Simulation summary

* H_i near the amorphous-SiO2/β-Ga2O3(010) heterointerface, distance to interface 2 = 1.6 Å, in a-SiO2, CN(O) = 1 at q = +1, CN(Ga) = 1 at q = -1: DFT-HSE06 (remark: one site in one model; its depth differs with its charge; this method missed its lab check) (+1/-1) trap energy level above the β-Ga2O3 valence band (E_T − E_V) 3.78 eV, transition level below conduction band of β-Ga2O3 (+1/-1) 0.42 eV, ε(+1/-1) − E_VBM, a-SiO2 3.58 eV, conduction band minimum of amorphous SiO2 minus the (+1/-1) charge transition level 3.90 eV
* V_O with NH added near the interface between amorphous Al2O3 and β-Ga2O3(-201), at a depth of 1.1 Å in amorphous Al2O3 from interface 1: DFT-HSE06 (remark: one site in one model; the glass itself may hold the carrier; the passivant doesn't stay bonded at the defect; includes a wider rearrangement of the stack; this method missed its lab check) (+6/+3) trap energy level above the β-Ga2O3 valence band (E_T − E_V) 0.69 eV